[r2SCAN+rVV10] (10-11) surface of hexagonal (P-3m1) La2O3, clean, lowest-energy termination found (remark: not checked against measurements): surface energy = 1.50 J/m²